Calculated properties

compound & case & functional & remark & pseudocubic short-axis length [Å] & intermediate pseudocubic lattice parameter [Å] & length of the longest pseudocubic cell edge [Å] \\
\hline
Gd-doped tetragonal (P42/nmc) ZrO2 with Gd on 6.25% of cation sites and compensating vacancies on 1.56% of O sites & clamped to the polar phase's (111) plane at +2% biaxial strain, in its own lowest orientation, one quasi-random Zr30Gd2O63 cell & DFT-LDA & not checked against measurements; the tetragonal cell is distorted, and is tetragonal only on average & 5.096 & 5.103 & 5.158 \\
Mg-doped tetragonal (P42/nmc) Hf0.5Zr0.5O2 with Mg on 3.12% of cation sites and compensating vacancies on 1.56% of O sites & clamped to the polar phase's (111) plane at -2% biaxial strain, in its own lowest orientation, one quasi-random Zr16Hf15MgO63 cell & r2SCAN meta-GGA & not checked against measurements; the tetragonal cell is distorted, and is tetragonal only on average & 5.083 & 5.088 & 5.236 \\
antipolar orthorhombic HfO2 (Pbca) with 12.5 cat.% Al, 6.25 cat.% Ti and charge-compensating oxygen vacancies (3.12% of O sites) & stress-free, one quasi-random Hf26Al4Ti2O62 cell & r2SCAN meta-GGA & not checked against measurements & 4.957 & 5.020 & 5.160 \\
tetragonal (P42/nmc) ZrO2 with Al on 6.25% of the cation sites and F on 3.12% of the anion sites & stress-free, one quasi-random Zr30Al2O62F2 cell & DFT (PBEsol) & not checked against measurements & 5.056 & 5.060 & 5.189 \\
antipolar orthorhombic (Pbca) ZrO2 doped with 3.12 cat.% Mg, charge-compensated by oxygen vacancies on 1.56% of the O sites & clamped to the polar phase's (111) plane at -2% biaxial strain, in its own lowest orientation, one quasi-random Zr31MgO63 cell & r2SCAN meta-GGA & not checked against measurements & 5.018 & 5.075 & 5.231 \\
non-polar orthorhombic (Pbcn) Hf0.5Zr0.5O2 & stress-free, one quasi-random Hf16Zr16O64 cell & r2SCAN meta-GGA & - & 4.946 & 5.228 & 5.733 \\
In/Nb-codoped ZrO2 in the antipolar Pbca phase, 12.5 cation% In and 12.5 cation% Nb & stress-free, one quasi-random Zr24In4Nb4O64 cell & r2SCAN meta-GGA & not checked against measurements & 5.029 & 5.091 & 5.254 \\
tetragonal (P42/nmc) HfO2 with Sc on 6.25% of the cation sites and compensating vacancies on 1.56% of the O sites & clamped to the polar phase's (001) plane at -3% biaxial strain, in its own lowest orientation, one quasi-random Hf30Sc2O63 cell & DFT (PBEsol) & not checked against measurements & 4.867 & 5.064 & 5.191 \\
antipolar orthorhombic (Pbca) Hf0.5Zr0.5O2 doped with 6.25 cat.% Gd, charge-compensated by oxygen vacancies on 1.56% of the O sites & clamped to the polar phase's (111) plane at +2% biaxial strain, in its own lowest orientation, one quasi-random Hf15Zr15Gd2O63 cell & r2SCAN meta-GGA & not checked against measurements & 5.098 & 5.150 & 5.305 \\
Fe-doped monoclinic Hf0.5Zr0.5O2 (P21/c) with Fe on 18.8% of cation sites and charge-compensating vacancies on 4.69% of O sites & stress-free, one quasi-random Hf13Zr13Fe6O61 cell & r2SCAN meta-GGA & not checked against measurements; an electronic state is unsure & 5.128 & 5.142 & 5.298 \\
monoclinic (P21/c) ZrO2 with Ca on 3.12% of the cation sites and compensating vacancies on 1.56% of the O sites & clamped to the polar phase's (111) plane at +3% biaxial strain, in its own lowest orientation, one quasi-random Zr31CaO63 cell & r2SCAN meta-GGA & not checked against measurements & 5.021 & 5.193 & 5.376 \\
Er-doped monoclinic HfO2 (P21/c) with Er on 6.25% of cation sites and charge-compensating vacancies on 1.56% of O sites & clamped to the polar phase's (001) plane at 0% biaxial strain, in its own lowest orientation, one quasi-random Hf30Er2O63 cell & r2SCAN+rVV10 & not checked against measurements & 5.032 & 5.244 & 5.275 \\
Hf0.5Zr0.5O2 in the monoclinic P21/c phase with cation-site fractions of 6.25% Y and 3.12% Ti and a compensating O-site vacancy fraction of 1.56% & stress-free, one quasi-random Zr15Hf14Y2TiO63 cell & DFT-LDA & not checked against measurements & 5.094 & 5.163 & 5.233 \\
tetragonal (P42/nmc) ZrO2 with Sr on 3.12% of the cation sites and Mo on 3.12% of the cation sites & stress-free, one quasi-random Zr30SrMoO64 cell & HSE06 hybrid DFT & not checked against measurements & 5.093 & 5.102 & 5.226 \\
monoclinic (P21/c) HfO2 with In on 6.25% of the cation sites and compensating vacancies on 1.56% of the O sites & clamped to the polar phase's (001) plane at 0% biaxial strain, in its own lowest orientation, one quasi-random Hf30In2O63 cell & r2SCAN meta-GGA & not checked against measurements & 5.040 & 5.248 & 5.289 \\
Ba-doped tetragonal (P42/nmc) Hf0.5Zr0.5O2 with Ba on 6.25% of cation sites and compensating vacancies on 3.12% of O sites & clamped to the polar phase's (001) plane at +2% biaxial strain, in its own lowest orientation, one quasi-random Hf15Zr15Ba2O62 cell & r2SCAN+rVV10 & not checked against measurements; the tetragonal cell is distorted, and is tetragonal only on average & 5.067 & 5.136 & 5.403 \\
t-phase ZrO2 (space group P42/nmc) with 3.12 cation% Ga and 3.12 cation% Nb & stress-free, one quasi-random Zr30GaNbO64 cell & DFT (PBEsol) & not checked against measurements & 5.060 & 5.064 & 5.183 \\
HfO2, o-phase, Pbca, antipolar & clamped to the polar phase's (001) plane at -2% biaxial strain, in its own lowest orientation & r2SCAN meta-GGA & not checked against measurements & 4.929 & 5.142 & 5.235 \\
t-phase ZrO2 (space group P42/nmc) with 6.25 cation% Ba and 6.25 cation% Mo & stress-free, one quasi-random Zr28Ba2Mo2O64 cell & DFT-LDA & not checked against measurements & 5.082 & 5.119 & 5.167 \\
Zn-W co-doped m-ZrO2 (P21/c), 3.12 cat% Zn and 3.12 cat% W & stress-free, one quasi-random Zr30ZnWO64 cell & DFT-LDA & not checked against measurements & 5.074 & 5.169 & 5.230 \\
monoclinic ZrO2, space group P21/c, with Ti substituted on 12.5% of the cation sublattice & clamped to the polar phase's (001) plane at 0% biaxial strain, in its own lowest orientation, one quasi-random Zr28Ti4O64 cell & r2SCAN meta-GGA & not checked against measurements & 5.030 & 5.259 & 5.295 \\
antipolar Pbca-Hf0.5Zr0.5O2 with 6.25% of the host cations replaced by germanium & clamped to the polar phase's (111) plane at +3% biaxial strain, in its own lowest orientation, one quasi-random Hf15Zr15Ge2O64 cell & r2SCAN meta-GGA & not checked against measurements & 5.089 & 5.119 & 5.309 \\
yttrium–gadolinium co-doped tetragonal ZrO2 (P42/nmc), on 6.25% and 6.25% of cation sites respectively, with 3.12% of O sites vacant as compensation & stress-free, one quasi-random Zr28Y2Gd2O62 cell & r2SCAN meta-GGA & not checked against measurements & 5.146 & 5.150 & 5.180 \\
ZrO2 in the monoclinic P21/c phase with cation-site fractions of 3.12% La and 3.12% Al and a compensating O-site vacancy fraction of 1.56% & stress-free, one quasi-random Zr30LaAlO63 cell & DFT (PBEsol) & not checked against measurements & 5.133 & 5.197 & 5.310 \\